First-principles data

crystal, symmetry, theory, reflectance (450 nm) [%], reflectance (550 nm) [%], reflectance (633 nm) [%], reflectance (650 nm) [%]
Pt5RhY6, Immm, r2SCAN, 37, 48, 58, 59